First-principles data

amorphous In-Zn-O with In:Zn = 1:2, O atom (bonded to 1 In and 3 Zn; 3.30 Å from the defect) at an O vacancy with one H 2.9 Å away (charge -1; as H on metal; the missing O was bonded to 1 In and 3 Zn; the metals nearest to the vacant site are Zn at 1.5 Å, Zn at 1.6 Å, Zn at 1.9 Å, In at 2.7 Å and In at 2.9 Å) | r²SCAN (remark: not checked against measurements; a learned potential made the glass; metals trap two of the electrons, and in HSE06 such forms are almost never as stable as charge +1; without the cell's charged background, about 0.2 eV higher per unit of positive charge; with the core hole its sign may differ) | initial-state O 1s binding-energy shift (relative to its element's mean in the defect-free film): 0.33 eV | initial-state O 1s binding-energy shift (relative to the same atom without the defect): -0.09 eV